Simulation summary

Formula, Symmetry, System, Functional, Remark, Result
the reaction SiH2I2* → SiHI2* + H* on Ru/Si-terminated CsCl-type RuSi(110) precovered with 6.2 CO per nm², -, 0.97 nm² cell, harmonic transition-state theory on r²SCAN+rVV10//rev-vdW-DF2, the same calculation in rev-vdW-DF2 missed its lab check on clean surfaces' barriers; it may split as it lands, log10 k_fwd (s⁻¹) at 200 °C 7.3; log10 k_fwd (s⁻¹) at 300 °C 8.3; log10 k_fwd (s⁻¹) at 400 °C 9.0
CH3CHOH adsorbed on Rh(111) precovered with 1.9 (Cp) per nm², -, 1.57 nm² cell, rev-vdW-DF2, -, "d_min(C–Rh), adsorbate C to surface Rh 2.08 angstrom; d_min(O–Rh), adsorbate O to surface Rh 2.35 angstrom; length of the longest C-H bond within the adsorbed species 1.11 angstrom; r(C–C) within the adsorbate 1.51 angstrom; internal C-O bond length of the adsorbate 1.46 angstrom; internal O-H bond length of the adsorbate 0.99 angstrom"
iridium monosilicide (IrSi), "Pnma, #62", "aluminum interstitial migration, c > a > b", DFT (r2SCAN), -, Bader atomic charge of aluminum in the transition-state configuration 2.21 e; m_Al at the TS 0 μB; relaxation volume ΔV_rel at the transition state 16.4 Å3; shortest Al–Ir separation in the transition-state geometry 2.37 angstrom; shortest Al–Si separation in the transition-state geometry 2.40 angstrom
N diffusion along the coincidence interface of Ru(0001) with N-terminated WC-type TaN(0001), -, "16:13 coincidence cell, rotation angle 13.9°, TaN strained by 2.2% and 2.2%", DFT (r2SCAN), this method missed its lab check; an idealized interface, energy difference between substitutional N and the most stable state of N there 0.00 eV
short-circuited Mo(110)/Hf₀.₅Zr₀.₅O₂(001)/Mo(110) capacitor with a polar Pca2_1 film, -, "8 cation planes thick, ordered alloy, bcc Mo strained to fit the film, abrupt single-domain model, polarization counted from cubic fluorite, with Zr in place of all the outermost cations at its top interface, polarized toward the top interface, at the interface that the polarization points away from", r²SCAN+rVV10, not checked against measurements, interlayer spacing between the last cation layer of the film and the first electrode layer 2.81 angstrom; buckling Δz of the first electrode plane 0.27 angstrom; total Bader charge in the interface-side half of the electrode slab 3.18 e/nm²; average Bader charge per O atom in the film's outermost O layer -1.24 e; greatest out-of-plane protrusion of the film's O atoms past its interfacial cation layer 1.49 angstrom
amorphous phase of In-Ga-Zn-O with 2:3:1 cation stoichiometry, -, "In atom (bonded to 5 O; 2.59 Å from the defect) at an O vacancy holding two H (charge 0; as two H on metals; the missing O was bonded to 2 In and 2 Ga; nearest metals Ga at 2.2 Å, In at 2.3 Å, In at 2.4 Å, Ga at 2.5 Å and In at 3.4 Å)", HSE06 on r²SCAN geometries, "such values missed their lab check, which had only other elements; a learned potential made the glass", ¹¹⁵In C_Q 319 MHz
MoB, I41/amd, -, r²SCAN + Boltzmann transport, this method missed its lab check, a-axis phonon-limited resistivity at 295 K 12.0 μΩ-cm; c-axis phonon-limited resistivity at 295 K 16.2 μΩ-cm; directionally averaged electron-phonon resistivity at 295 K 13.1 μΩ-cm
AlP, F-43m, "Cu on Al's site at the P core of the 30° Shockley partial, Burgers vector 1/6⟨112⟩, line along ⟨110⟩, glide plane (111), core structure: glide set, with its core atoms paired along the line, one defect per 15.5 Å of line", dielectric-dependent r²SCAN hybrid on r²SCAN geometries, "the same calculation in r2SCAN missed its lab check in Si; includes the potential of a charged line, which depends on the cell", "defect–dislocation binding energy for q = -1, positive for attraction 1.00 eV"
hafnium mononitride (HfN), "Fm3̄m, #225", "phosphorus interstitial migration, P_N at rest (N ejected), p(PH₃) = p(H₂) = 1 bar, infinite dilution, compound formation suppressed", r²SCAN+rVV10 + harmonic transition-state theory on rescaled r²SCAN geometries and vibrations, "not checked against measurements; the small cell strains the interstitial, raising its energy; the small cell strains the saddle, raising its energy", common logarithm of the permeability coefficient in atoms per metre per second at 100 °C -102.4; common logarithm of the permeability coefficient in atoms per metre per second at 400 °C -46.4; common logarithm of the permeability coefficient in atoms per metre per second at 800 °C -20.2
H interstitial near the amorphous La₂O₃/amorphous SiO₂ interface, -, "z = 3.5 Å into a-SiO₂ (z = 0 at interface 2), nearest bonded atoms 1 O at q = +1 and 1 Si at q = -1, ε_F = ε_VBM of a-La₂O₃, μ set by molecular H₂", HISS, one site in one model; its depth differs with its charge; not checked against measurements, formation energy for a defect charge of -1 4.54 eV
"Ge(OH)₃–OGe(OH)₃ + H2O (aqueous Ge–O cleavage, GeO₂ cluster model)", -, "associative pathway in pure water, 6 extra explicit H2O", B3LYP-D4/C-PCM, this method missed its lab check, ΔG at 25 °C from the lower to the upper of the two points defining the ωB97M-V barrier 19.3 kJ/mol
amorphous oxide of Ga and Zn in the atomic ratio 5:1, -, "O atom (bonded to 2 Ga and 1 Zn at 1.85 to 1.95 Å), undefected host, quenched structure no. 8", HSE06 on r²SCAN geometries, "such values missed their lab check; a learned potential made the glass; the sign means little, as η is near 1", ¹⁷O quadrupolar coupling constant C_Q -3.54 MHz
rocksalt-structured GaN with 12.5% of its cation sites taken by Mg and 4.17% by W, -, "zero external stress, random alloy modelled by one Ga₄₀Mg₆W₂N₄₈ SQS", r²SCAN+rVV10, -, effective coordination number of gallium 5.8; mean bond distance of Ga to its bonded neighbours 2.104 angstrom; effective coordination number of magnesium 5.9; mean bond distance of Mg to its bonded neighbours 2.181 angstrom; effective coordination number of tungsten 5.2; mean bond distance of W to its bonded neighbours 1.994 angstrom
reaction NH* → H* + N* on Al/Co-terminated CoAl(110) precovered with 6.6 Al(CH3) per nm², -, supercell area of 0.91 nm², r²SCAN+rVV10//rev-vdW-DF2, not checked against measurements; an adsorbed state may be short-lived; the slab's lower magnetic state isn't used, reaction energy at infinite separation of the adsorbed species 0.33 eV
an extra Au atom in hydrogenated amorphous silicon nitride (SiN:H) with 20% H, -, "charge +1, Fermi level at mid-gap, mean over cells' lowest sites", r²SCAN+rVV10 on r²SCAN geometries, not checked against measurements; the glass is a bond-switching model; the guest binds to a flaw of the glass in some cells, solution energy referenced to bulk Au 1.43 eV; solution energy relative to a free gold atom -2.38 eV
m-hafnium dioxide, -, "tin-tungsten pair (Sn(Hf)–W(Hf)), charge-state-specific ground-state geometry", DD-r²SCAN, its two charges lie on unlike sites or axes; not checked against measurements, "trap level E_t − E_v (+2/+1) 3.27 eV; pressure dependence of the (+2/+1) level above E_V, d(E_T − E_V)/dP 3 meV/GPa; ∂(E_CBM − ε(+2/+1))/∂P 5 meV/GPa"
TeO₂ (amorphous), -, "reaction Te-O + H2O → Te-OH + H-O of one molecule with one Te-O bond, single typical site: bond length 2.02 Å, Te under attack with 4 O neighbors, departing O with 2 Te neighbors and a bond angle of 119°", r²SCAN+rVV10, a learned potential made the glass; the attacked bond doesn't fully break, change in zero-point energy from the isolated gas molecule and empty glass to the transition state -0.02 eV; ZPE correction to the reaction energy (from the gas-phase molecule and pristine glass) 0.10 eV
elemental silicon (Si), -, "bismuth-sulfur pair (Bi(Si)–S(Si)), total magnetic moment 0 μB for q = +1 and 1 μB for q = 0", DD-r²SCAN, it has rearranged away from the named sites, trap level E_t − E_v (+1/0) 0.97 eV; trap depth E_c − E_t (+1/0) 0.18 eV
a single Pd adatom at a close-packed step of Ir(100), -, -, r²SCAN+rVV10, this method missed its lab check on metal adatoms, "atomic adsorption energy at the ascending step edge, relative to the free atom (negative if bound) -5.014 eV"
amorphous oxide of In and Ga in the atomic ratio 1:1, -, "O atom (bonded to 2 In and 1 Ga at 1.85 to 2.13 Å) (the higher in coupling of 2 such), undefected host, quenched structure no. 8", HSE06 on r²SCAN geometries, such values missed their lab check; a learned potential made the glass, ¹⁷O quadrupolar coupling constant C_Q 5.40 MHz
H interstitial near the interface of fully strained Al₀.₅Ga₀.₅N on GaN(0001), -, "0.1 Å into the Al0.5Ga0.5N from interface 2, the N face, (000-1), of GaN against Al0.5Ga0.5N, bonded to 1 Ga + 1 N at charge +1, bonded to 2 Al + 1 Ga at charge -1", DFT (r2SCAN), one site in one model; a metastable level in HSE06; the same calculation in HSE06 missed its lab check, (0/-1) charge transition level above the VBM of GaN 1.27 eV
boron nitride (BN), "F4̄3m, #216", "carbon-silicon pair (C(B)–Si(B)), charge 0, atom: C with 3 N at 1.49 to 1.53 Å and 1 Si at 1.87 Å, part of the defect", r²SCAN ΔSCF, such values missed their lab check, "C 1s XPS chemical shift vs. C on the N site (q = -1) 5.85 eV; C 1s BE shift due to initial-state effects, relative to the C-on-N defect at q = -1 6.23 eV; final-state screening term in ΔE_B(C 1s) relative to C_N(q = -1) -0.38 eV"
substitutional P on the Mo site in amorphous Mo₂C, -, averaged over sites, DFT (r2SCAN), not checked against measurements; a learned potential made the glass; some hops end in hardly any well; some hops don't start from their lowest state; sites were chosen for an easy hop of the host's atom, barrier to jump into a neighbouring Mo vacancy 1.00 eV
initially clean Nb(110) after adsorption of 3.3 F atoms per nm², -, "reaction F(g) → F(surface), 0.92 nm² supercell", rev-vdW-DF2//r²SCAN+rVV10, r2SCAN+rVV10 missed its lab check, mean energy change of the reaction on going from zero to this coverage -5.95 eV